Calculated properties

half-Heusler YbAuBi by r2SCAN+rVV10 => ρ 12.08 g cm⁻³, energy relative to the most stable decomposition products -64 meV/atom, cohesive energy Ec 3.67 eV per atom, total DOS at the Fermi energy 0.20 per eV per atom
SrSm2Al2O7 (I4/mmm) by r²SCAN => ρ 6.71 g cm⁻³, energy relative to the most stable decomposition products -18 meV/atom